First-principles data

ordered Sn0.5Ge0.5Se (Pm), sheared by +1.2% between the [001] and [010] axes | DFT (PBEsol) | theoretical band gap: 0.00 eV